| Formula | Symmetry | Case | Method | Formation energy per atom [eV atom⁻¹] | measured |
|---|---|---|---|---|---|
| Na4Zr5S11 | P2/m | - | PBEsol | -1.54 | - |
| Rb2AlS2I | C2/m | - | HSEsol | -1.49 | - |
| MoClF2 | I41/amd | - | r2SCAN+U | -2.27 | - |
| MnO | P42/mnm | - | r²SCAN | -1.87 | MnO (cubic, Fm-3m): formation enthalpy = -385 kJ/mol, or -2 eV/atom (298 K) |
| Co2Mn3O8 | R-3m | - | r²SCAN | -1.73 | - |
| FeCoSi | Pnma | NM calculation | r²SCAN | -0.11 | - |
| Cr2O5 | C2/c | - | r2SCAN+U | -1.60 | - |
| LiCaBe2Si2 | P-3m1 | - | r²SCAN | -0.22 | - |